First-principles data

Within r2SCAN on r2SCAN+rVV10 geometries, an F atom (bonded to Ti of the surface) of the adsorbed product of the step WF6 → WF5* + F* on clean TiN(100) (surface coverage 0.86 nm⁻²) (remark: the program warned about the relaxation's electronic state; the product may have lower forms) is found to have a net Bader charge of the fluorine atom in the ground state of -0.65 e, a q_Bader(F) with the core hole (hole charge included) of 0.01 e and a change in adsorbate Bader electron population from the ground state to the core-hole state (overestimates electron transfer) of 0.44.

Within r2SCAN on r2SCAN+rVV10 geometries, an F atom (in a molecule with no bond to the surface; bonded to Cl; F-Cl 1.63 Å) of intact adsorbed ClF3 on fluorinated monoclinic HfO2(-111) surface (18.3 F/nm²) (surface coverage 0.76 nm⁻²) (remark: the surface is metastable, as it has a lower form; partly dissociated, with a bond stretched by over 18%; a bond of the surface opens) is found to have a net Bader charge of the fluorine atom in the ground state of -0.39 e.